crystal; symmetry; case; method; remark; result
Li-Ta-Pt-Zn compound LiTaPtZn; F-43m, no. 216; -; DFT (LDA); -; cell volume per atom 13.9 Å3/atom
Cr-Ni compound CrNi7; P4/mmm, no. 123; -; DFT (PBEsol); -; formation energy from the elements 0.00 eV per atom
VZr2SSe5; P3m1, no. 156; -; rev-vdW-DF2; -; "N(E) within ~0.2 eV of EF 0.403 states/eV per atom; spin polarisation in the vicinity of the Fermi level 66.38 %; largest local magnetic moment (spin contribution) 1.276 μB"
Sc4InSnC2 (scandium indium tin carbide); P-6m2, no. 187; at the lattice parameters of Ti4InSnC2; PET-OMAD-S (machine-learned potential); -; compression modulus 188 GPa
Sr2SBr2; R-3m, no. 166; -; DD-RSH-CAM; -; computed smallest valence-to-conduction band gap at the same k-point 6.283 eV
Sb2Se2Te; R3m; -; DFT (PBEsol); -; computed smallest valence-to-conduction band gap at the same k-point 0.454 eV
ZrPd5Ga; P4/mmm; +2% uniaxial strain along [001]; hybrid DFT (HSE06); -; computed VBM–CBM gap 0.00 eV
Al2Ga2SbAs3; P3m1, no. 156; -; MACE-MPA-0 (machine-learned potential); -; cell volume per atom 25.1 Å3/atom
AuYOS; Cmme, no. 67; -; hybrid DFT (HSE06); -; computed smallest valence-to-conduction band gap at the same k-point 1.045 eV
ordered Sn0.25Si0.25Ge0.5; Pmm2, no. 25; -; DFT (r2SCAN); -; cell volume per atom 24.9 Å3/atom
MgAt2; I-42d, no. 122; -; DFT (r2SCAN); -; formation energy from the elements -1.22 eV per atom
NpO2F2; R-3m, no. 166; uniaxial [11-20] strain of +3%; HSE06+D3(BJ); -; magnetization M 0.20 Bohr magnetons per atom
CaGeH6; R-3, no. 148; -; DFT (PBEsol); -; "crystallographic density Dx 2.600 g/cm³; ⟨dNN⟩ 1.762 Å; unit cell dimension a 4.540 Å; unit-cell edge length c 12.74 Å; average nearest-neighbor distance at the 6-coordinate Ca site 2.241 Å"
Zr2FeSi3; P63/mmc; -; DFT (PBEsol); -; "N(E) within ~0.4 eV of EF 0.664 states/eV per atom; Hill shear modulus 106.3 GPa; modulus of elasticity (Hill average) 266.0 GPa; elastic stiffness coefficient c11 297.6 GPa; elastic stiffness coefficient c12 107.5 GPa; elastic stiffness coefficient c13 107.8 GPa"
ScIn3AlN5 (scandium indium aluminum nitride); R3m, no. 160; -; SevenNet-0 (machine-learned potential); -; cell volume per atom 14.7 Å3/atom
HfSnPtSe6 (hafnium tin platinum selenide); R3, no. 146; -; r²SCAN+rVV10; -; electron effective mass m* 1.18 m0
MgV3N (magnesium vanadium nitride); Pm-3m, no. 221; -; MS0; -; formation energy from the elements -0.35 eV per atom
CsRb2MnO4 (cesium rubidium manganese oxide); I-42m, no. 121; -; rMS-RPBEl; -; magnetization M 0.25 Bohr magnetons per atom
Co5RhPt2; P3m1; -; MACE-MPA-0 (machine-learned potential); -; "Hill shear modulus 59.37 GPa; modulus of elasticity (Hill average) 163.3 GPa; elastic stiffness coefficient c11 385.2 GPa; elastic stiffness coefficient c12 160.1 GPa; elastic stiffness coefficient c13 135.2 GPa; elastic stiffness coefficient c33 343.2 GPa"
Mn-Cu-Ag compound Mn3Cu2Ag3; Immm, no. 71; -; PBEsol+DMFT; -; "highest long-lived on-site d-electron moment in the paramagnetic (PM) phase 3.890 μB; largest instantaneous d-electron local moment 3.963 μB"
Ti-Mo compound Ti3Mo4; I4/mmm, no. 139; -; PET-MAD-S 1.6 (machine-learned potential); without LO-TO splitting; top zone-centre optical mode 278 cm⁻¹
YLa2SbAs; Pmc21, no. 26; -; DFT (r2SCAN); -; N(E) within ~0.2 eV of EF 0.921 states/eV per atom
Ca-Mg-Ga-Sn compound CaMg5GaSn; C2/c, no. 15; -; DFT (PBEsol); without LO-TO splitting; top zone-centre optical mode 291 cm⁻¹
C6H9N5Pd; P-1, no. 2; pressurized to 8 GPa; DFT (LDA); doubtful; hole effective mass (harmonic mean over directions) 1.980 m0